DFT results

r2SCAN+rVV10 predicts that Ni (100) grown on TaC (100) has a work of separation of 3.49 J/m², a shortest distance across of 1.93 Å and a contact potential of 1.42 eV.
r2SCAN+rVV10 predicts that NbIr3 (100) grown on tetragonal YSi2 (001) has a work of separation of 6.39 J/m², a shortest distance across of 2.36 Å and a contact potential of 0.590 eV.